Calculated properties

Sc$_2$GeS [I4$_1$/amd, No. 141] was studied in r²SCAN, where its B$_0$ equals 90 GPa. Ti2ZnO [Cmcm] was studied in r²SCAN (remark: the magnetic order is undecided), where its largest atom-resolved magnetic moment equals 0.38 Bohr magnetons, its saturation magnetic polarisation J$_s$ equals 0.00 T, its magnitude of the spin polarisation P at the Fermi energy equals 0.00 % and its energy advantage of parallel spin alignment over the best alternative arrangement equals -3 meV per magnetic atom. BaHfSe$_3$ [P$\bar{1}$, No. 2] was studied in QSGW with the vertex, where its bandgap E$_g$ (QSGW + vertex) equals 1.10 eV and its vertex-corrected QSGW direct band gap equals 1.10 eV. Within r2SCAN+rVV10, HfTi$_5$N$_6$ [C2/m, No. 12] is found to have a formation enthalpy of -2.00 eV atom⁻¹. Within r²SCAN, Co$_3$Ni [P6$_3$/mmc, No. 194] is found to have a modulus of rigidity of 114 GPa and an elastic modulus of 293 GPa. Within r²SCAN, the (100) surface of Ag7Al3 [Pmmn] is found to have a γ$_{surf}$ of 1.03 J m-2. VS$_3$ [P2$_1$/m, No. 11] was studied in r2SCAN+D4, where its modulus of rigidity equals 24 GPa and its elastic modulus equals 59 GPa. Within r2SCAN+rVV10, spinel cadmium gallate is found to have a density of 6.62 g/cm³, a formation energy with respect to competing phases of -10 meV per atom and a cohesive energy of 4.60 eV atom⁻¹. When it is measured, the density is 6.62 g/cm³ (spinel, X-ray density). The (010) surface of Ni$_3$Si$_2$ [Cmcm, No. 63] (ISPIN = 1) was studied in r²SCAN, where its electron work function equals 4.79 eV. RbGd$_2$AgS$_4$ [Cmcm, No. 63] was studied in r2SCAN+rVV10, where its largest atom-resolved magnetic moment equals 6.96 Bohr magnetons, its saturation magnetic polarisation J$_s$ equals 0.00 T and its energy advantage of parallel spin alignment over the best alternative arrangement equals -4 meV per magnetic atom. The (001) surface of TaCuGe$_2$ [P4/nmm, No. 129] (slab: large) was studied in r²SCAN, where its energy of chlorine adsorption with the regularized-restored SCAN (r²SCAN) functional equals -1.44 eV. The (100) surface of CuSbTe [C2/m, No. 12] was studied in RPBE, where its E$_{ad}$ of O using RPBE equals 1.44 eV. Cd$_4$Se$_3$S [Pmn2$_1$, No. 31] was studied in a fit to the RPA's screening (on r2SCAN's bands), where its screening wave vector equals 1.19 Å⁻¹. Within r²SCAN, Y2ThIr [Pnma] is found to have a calculated energy gap of 0.00 eV. Zr2Ir [I4/mcm] was studied in r²SCAN, where its atomic volume equals 20.4 Å³/atom. Within r2SCAN+U+rVV10, the (10$\bar{1}$4) surface of rhombohedral BFO is found to have a γ$_{surf}$ of 1.25 J m-2.